DFT results

corundum (Al$_{2}$O$_{3}$), $\mathrm{Cl_{O}}$–$\mathrm{Cl_{O}}$ center, charge +2, atom: Cl with 3 Al at 2.11 to 2.29 Å, 1 Cl at 2.65 Å and 4 O at 2.67 to 2.72 Å, part of the defect; PBEsol ΔSCF on r2SCAN geometries (remark: such values missed their lab check, which had only other elements); ΔE$_{B}$(Cl 2p) relative to Cl_O (q = +1): -0.61 eV
monoclinic ZrO$_{2}$ (P2$_{1}$/c), $\mathrm{F_{i}}$–$\mathrm{Cl_{O}}$ center, charge 0, on the O site with 3 Zr at 2.05 to 2.16 Å, atom: Cl with 4 Zr at 2.48 to 2.90 Å, 1 F at 2.54 Å and 9 O at 2.55 to 3.02 Å, part of the defect; HSE06 ΔSCF on r2SCAN geometries (remark: such values missed their lab check, which had only other elements); ΔE$_{B}$(Cl 2p) relative to Cl_O (q = +1): -0.52 eV
diamond cubic Si (Fd-3m), $\mathrm{Cl_{i}}$–$\mathrm{Ge_{Si}}$ center, charge +1, atom: Cl with 2 Si at 2.14 Å, part of the defect; r2SCAN ΔSCF (remark: such values missed their lab check, which had only other elements; one k-point can split like atoms by about 0.3 eV); Cl 2p core-level binding energy shift relative to interstitial Cl in charge state +1: -0.01 eV; initial-state contribution to the Cl 2p core-level shift relative to interstitial Cl in charge state +1: -0.01 eV; final-state contribution to the Cl 2p core-level shift relative to interstitial Cl in charge state +1: 0.00 eV